First-principles data

Q: What does r²SCAN+D3(BJ) give for Ga₃AlAs₄ in Pm (remark: doubtful: the result may have an error that comes from the set-up or the analysis)?
A: The electron effective mass is 0.11 m0.

Task: estimate the rev-vdW-DF2 result for ScHO2 in Cmc21 (remark: doubtful).
Answer: electron effective mass 1.73 m0

Q: What does WC give for Sc₃B₂AlN₆ in Cm?
A: The electron effective mass is 0.65 m0.

Task: estimate the GGA-PBE result for alpha-Ag₃VO₄.
Answer: electron effective mass 1.29 m0